We ran r²SCAN on orthorhombic Ti2Ir3Si4 (space group Cmce, No. 64) and found that its formation energy is -0.8 eV atom⁻¹.
We ran r²SCAN on D03 Fe3Co (space group Fm-3m) and found that its mean formation energy of a set of vacancies is 1.91 eV.
When monoclinic Ca8Ta11AsO38 (space group P2, No. 3) is calculated with r2SCANh, the net magnetic moment μ is 0.0 Bohr magnetons per atom.
When tetragonal PbTe2 (space group I4/mcm, No. 140) is calculated with PBEsol, the formation energy is -0.2 eV atom⁻¹.
We ran r²SCAN on orthorhombic Ni2Si3 (space group Pnma, No. 62) and found that its theoretical density is 5.18 g cm⁻³, its energy above the lowest-energy combination of other phases is 152 meV atom⁻¹, its cohesive energy per atom is 4.91 eV atom⁻¹ and its total DOS at the Fermi energy is 0.16 per eV per atom.
When rhombohedral BiCd2AlO6 (space group R3, No. 146) is calculated with r2SCAN+rVV10, the net magnetic moment μ is 0.0 Bohr magnetons per atom.
We ran r²SCAN on cubic BaSrTi2O6 (space group Fm-3m, No. 225) and found that its theoretical density is 5.57 g cm⁻³ and its energy above the lowest-energy combination of other phases is 14 meV atom⁻¹.
We ran r2SCAN+rVV10 on rhombohedral Ba3ZnO4 (space group R-3c, No. 167) and found that its theoretical density is 6.12 g cm⁻³, its energy above the lowest-energy combination of other phases is 29 meV atom⁻¹ and its cohesive energy per atom is 5.04 eV atom⁻¹.
We ran r²SCAN on orthorhombic Pb2Te3O8 (space group Cmcm, No. 63) and found that its theoretical density is 6.94 g cm⁻³, its energy above the lowest-energy combination of other phases is -15 meV atom⁻¹ and its cohesive energy per atom is 3.90 eV atom⁻¹. Measurements on it find a density of 7.08 g/cm³ (orthorhombic, calculated from X-ray cell).
We ran HSE06 on triclinic Bi3In5S12 (space group P-1, No. 2) and found that its theoretical min. direct gap is 2.18 eV, its theoretical band gap in the presence of spin-orbit coupling is 1.97 eV, its theoretical density is 5.63 g cm⁻³ and its energy above the lowest-energy combination of other phases is 16 meV atom⁻¹.
When monoclinic Zn24Ga23AsO24N24 (space group Cm, No. 8) is calculated with r²SCAN, the volume per atom is 12 Å³ per atom.
We ran HSE06 on Mg4Mo2O9 (space group P-3c1) (no spin) and found that its formation energy is -2.4 eV atom⁻¹.